Simulation summary

At the r2SCAN with spin–orbit coupling level, electrons in the conduction band of Ba4HfO6 in R-3c shows a S at carrier concentration 1e+18 cm⁻³ and T = 900 K of -765 μV/K, a S at carrier concentration 1e+19 cm⁻³ and T = 900 K of -567 μV/K, a S at carrier concentration 1e+20 cm⁻³ and T = 900 K of -369 μV/K and a S at carrier concentration 1e+21 cm⁻³ and T = 900 K of -174 μV/K. According to HSE06 with spin–orbit coupling, p-type transport in tetragonal tungsten disilicide has a S at carrier concentration 1e+18 cm⁻³ and T = 900 K of 0 μV/K, a S at carrier concentration 1e+19 cm⁻³ and T = 900 K of 0 μV/K, a S at carrier concentration 1e+20 cm⁻³ and T = 900 K of 1 μV/K and a S at carrier concentration 1e+21 cm⁻³ and T = 900 K of 8 μV/K.